First-principles data

Formula	Space group	Theory	Result
Ca2Sn3Bi3	P-62m	r²SCAN+rVV10	interband imaginary permittivity ε″ at 3 eV 23; interband imaginary permittivity ε″ at 5 eV 4.2
Mg4PdAu5	P4/mmm	DFT-r2SCAN	interband imaginary permittivity ε″ at 3 eV 5.2; interband imaginary permittivity ε″ at 5 eV 3.3
Ni6Sn2Si	P-62m	DFT-r2SCAN	interband imaginary permittivity ε″ at 3 eV 11; interband imaginary permittivity ε″ at 5 eV 13
WNi₂Pt	Pnma	DFT-r2SCAN	interband imaginary permittivity ε″ at 3 eV 29; interband imaginary permittivity ε″ at 5 eV 8.2
Y₂WC₂	P4₂/mnm	DFT-r2SCAN	interband imaginary permittivity ε″ at 0.5 eV 35; interband imaginary permittivity ε″ at 0.75 eV 23; interband imaginary permittivity ε″ at 1 eV 30; interband imaginary permittivity ε″ at 1.25 eV 20; interband imaginary permittivity ε″ at 1.5 eV 17; interband imaginary permittivity ε″ at 2 eV 14
YCoCuGe2	I-4m2	DFT-r2SCAN	interband imaginary permittivity ε″ at 3 eV 13; interband imaginary permittivity ε″ at 5 eV 9.6
Co3As	Cmcm	DFT-r2SCAN	interband imaginary permittivity ε″ at 3 eV 12; interband imaginary permittivity ε″ at 5 eV 7.0
MgZr₄Zn₅	P4/mmm	DFT-r2SCAN	interband imaginary permittivity ε″ at 3 eV 15; interband imaginary permittivity ε″ at 5 eV 7.4
BaCaGa	C2/m	DFT-r2SCAN	interband imaginary permittivity ε″ at 3 eV 6.4; interband imaginary permittivity ε″ at 5 eV 3.3
NbS	Cm	DFT-r2SCAN	interband imaginary permittivity ε″ at 3 eV 17; interband imaginary permittivity ε″ at 5 eV 8.8
Ca₃Ni₂Ge₃	Cmcm	DFT-r2SCAN	interband imaginary permittivity ε″ at 0.5 eV 36; interband imaginary permittivity ε″ at 0.75 eV 23; interband imaginary permittivity ε″ at 1 eV 20; interband imaginary permittivity ε″ at 1.25 eV 16; interband imaginary permittivity ε″ at 1.5 eV 17; interband imaginary permittivity ε″ at 2 eV 13
YAu₉Zn₃	C2/m	DFT-r2SCAN	interband imaginary permittivity ε″ at 0.5 eV 116; interband imaginary permittivity ε″ at 0.75 eV 74; interband imaginary permittivity ε″ at 1 eV 47; interband imaginary permittivity ε″ at 1.25 eV 33; interband imaginary permittivity ε″ at 1.5 eV 24; interband imaginary permittivity ε″ at 2 eV 12
Sr2Ir4InGa3	P-4m2	DFT-r2SCAN	interband imaginary permittivity ε″ at 3 eV 11; interband imaginary permittivity ε″ at 5 eV 4.4
ZrTiZn₂	P4/mmm	DFT-r2SCAN	interband imaginary permittivity ε″ at 3 eV 14; interband imaginary permittivity ε″ at 5 eV 6.0
YbNi2Si2	I4/mmm	DFT-r2SCAN	interband imaginary permittivity ε″ at 0.5 eV 89; interband imaginary permittivity ε″ at 0.75 eV 50; interband imaginary permittivity ε″ at 1 eV 32; interband imaginary permittivity ε″ at 1.25 eV 22; interband imaginary permittivity ε″ at 1.5 eV 15; interband imaginary permittivity ε″ at 2 eV 8.4
Zr₄C₂O	C2/m	DFT-r2SCAN	interband imaginary permittivity ε″ at 3 eV 11; interband imaginary permittivity ε″ at 5 eV 9.9
La₂NiGe	P2₁/m	DFT-r2SCAN	interband imaginary permittivity ε″ at 0.5 eV 54; interband imaginary permittivity ε″ at 0.75 eV 33; interband imaginary permittivity ε″ at 1 eV 28; interband imaginary permittivity ε″ at 1.25 eV 23; interband imaginary permittivity ε″ at 1.5 eV 21; interband imaginary permittivity ε″ at 2 eV 16
Cu2AsSe2S	Cmc21	DFT-r2SCAN	interband imaginary permittivity ε″ at 3 eV 6.6; interband imaginary permittivity ε″ at 5 eV 3.8
CaRhPtGe₂	I-4m2	DFT-r2SCAN	interband imaginary permittivity ε″ at 3 eV 9.7; interband imaginary permittivity ε″ at 5 eV 6.2
Zr₂Rh₃Si	R-3m	DFT-r2SCAN	interband imaginary permittivity ε″ at 3 eV 17; interband imaginary permittivity ε″ at 5 eV 9.4
InNb₃S₆	P6₃/mcm	DFT-r2SCAN	interband imaginary permittivity ε″ at 0.5 eV 6.7; interband imaginary permittivity ε″ at 0.75 eV 11; interband imaginary permittivity ε″ at 1 eV 6.9; interband imaginary permittivity ε″ at 1.25 eV 5.3; interband imaginary permittivity ε″ at 1.5 eV 2.2; interband imaginary permittivity ε″ at 2 eV 6.0
Y₂MgZn₃Ga₄	P-4m2	DFT-r2SCAN	interband imaginary permittivity ε″ at 0.5 eV 53; interband imaginary permittivity ε″ at 0.75 eV 30; interband imaginary permittivity ε″ at 1 eV 30; interband imaginary permittivity ε″ at 1.25 eV 27; interband imaginary permittivity ε″ at 1.5 eV 33; interband imaginary permittivity ε″ at 2 eV 26
Mg₇Bi	Fm-3m	DFT-r2SCAN	interband imaginary permittivity ε″ at 0.5 eV 94; interband imaginary permittivity ε″ at 0.75 eV 78; interband imaginary permittivity ε″ at 1 eV 47; interband imaginary permittivity ε″ at 1.25 eV 38; interband imaginary permittivity ε″ at 1.5 eV 43; interband imaginary permittivity ε″ at 2 eV 27
Sc₄Ru₃Sn	R-3m	DFT-r2SCAN	interband imaginary permittivity ε″ at 0.5 eV 55; interband imaginary permittivity ε″ at 0.75 eV 43; interband imaginary permittivity ε″ at 1 eV 43; interband imaginary permittivity ε″ at 1.25 eV 28; interband imaginary permittivity ε″ at 1.5 eV 23; interband imaginary permittivity ε″ at 2 eV 13
ZrCd3	Pm-3m	DFT-r2SCAN	interband imaginary permittivity ε″ at 0.5 eV 50; interband imaginary permittivity ε″ at 0.75 eV 30; interband imaginary permittivity ε″ at 1 eV 31; interband imaginary permittivity ε″ at 1.25 eV 20; interband imaginary permittivity ε″ at 1.5 eV 14; interband imaginary permittivity ε″ at 2 eV 11
Ti₂Al₄C₅	R-3m	DFT-r2SCAN	interband imaginary permittivity ε″ at 3 eV 5.8; interband imaginary permittivity ε″ at 5 eV 7.0
Au₈Sn₂Ge	C2/m	DFT-r2SCAN	interband imaginary permittivity ε″ at 3 eV 8.9; interband imaginary permittivity ε″ at 5 eV 5.2
Ga₂Al₅	R-3m	DFT-r2SCAN	interband imaginary permittivity ε″ at 3 eV 1.5; interband imaginary permittivity ε″ at 5 eV 0.32
YAu₂Zn₉	I4₁/amd	DFT-r2SCAN	interband imaginary permittivity ε″ at 3 eV 17; interband imaginary permittivity ε″ at 5 eV 4.3
LaNi₃Sn₂	P-62m	DFT-r2SCAN	interband imaginary permittivity ε″ at 0.5 eV 75; interband imaginary permittivity ε″ at 0.75 eV 51; interband imaginary permittivity ε″ at 1 eV 36; interband imaginary permittivity ε″ at 1.25 eV 24; interband imaginary permittivity ε″ at 1.5 eV 21; interband imaginary permittivity ε″ at 2 eV 15
Ca2NiIr3Si4	P-4m2	DFT-r2SCAN	interband imaginary permittivity ε″ at 0.5 eV 74; interband imaginary permittivity ε″ at 0.75 eV 61; interband imaginary permittivity ε″ at 1 eV 48; interband imaginary permittivity ε″ at 1.25 eV 39; interband imaginary permittivity ε″ at 1.5 eV 26; interband imaginary permittivity ε″ at 2 eV 12
Ti₆Sn₂Sb	P-62m	DFT-r2SCAN	interband imaginary permittivity ε″ at 3 eV 13; interband imaginary permittivity ε″ at 5 eV 10